Calculated properties

orthorhombic PtSi (Pnma), Ge substituting for Si, 25% Ge by GGA-PBE => near-Fermi-level density of states (DOS, window half-width ≈ 0.4 eV) 0.249 states/eV per atom